Computed values

compound & space group & functional & modulus of rigidity [GPa] & elastic modulus (E) [GPa] \\
\hline
Ni2PdS4 & Imma & r²SCAN+rVV10 & 44 & 117 \\
Sr3Sn5 & Cmcm & r²SCAN & 21 & 52 \\
Ti6ZnSn & P-6m2 & r²SCAN & 43 & 115 \\
TbMn2Ge2 & I4/mmm & r²SCAN & 53 & 132 \\
PbSb2O6 & P-31m & r²SCAN & 48 & 124 \\
LaMg3Rh & P21/m & r²SCAN & 20 & 52 \\
α-Cu$_{3}$O$_{8}$V$_{2}$ & - & r²SCAN+U & 34 & 86 \\
Ti2CH & R-3m & r²SCAN & 62 & 165 \\
Sc$_{5}$Se$_{5}$Si & Cm & r²SCAN & 48 & 116 \\
Br$_{2}$HLa & P6$_{3}$/mmc & r²SCAN+rVV10 & 16 & 40 \\
Th3C2O & Immm & r²SCAN+rVV10 & 85 & 217 \\
titanium oxide (Ti$_{3}$O$_{5}$) & C2/m & r²SCAN & 82 & 215 \\
ClSSr & Immm & r²SCAN+rVV10 & 15 & 38 \\
strontium yttrium oxide (SrY$_{2}$O$_{2}$) & I4/mmm & PBEsol & 21 & 54 \\
TaMo2C2 & R-3m & r²SCAN & 115 & 305 \\
Se$_{3}$TeY$_{3}$ & I4$_{1}$32 & r²SCAN & 29 & 72 \\
hafnium zirconium nitride (HfZrN$_{2}$) & R$\bar{3}$m & r²SCAN & 160 & 400 \\
scandium titanium boride (ScTiB$_{4}$) & P6/mmm & r²SCAN+rVV10 & 242 & 536 \\
sodium zirconium sulfide (Na$_{2}$ZrS$_{3}$) & C2/m & r²SCAN & 32 & 78 \\
rock-salt CaTe & Fm-3m & r²SCAN & 26 & 65 \\
Ti4C3S & P63/mmc & r²SCAN & 166 & 398 \\
Ti$_{3}$Tl intermetallic & I4/mmm & r²SCAN & 60 & 151 \\
Ag$_{2}$GeHgSTe$_{3}$ & Cm & r²SCAN+rVV10 & 12 & 32 \\
W3NiB3 & Cmcm & r²SCAN & 215 & 535 \\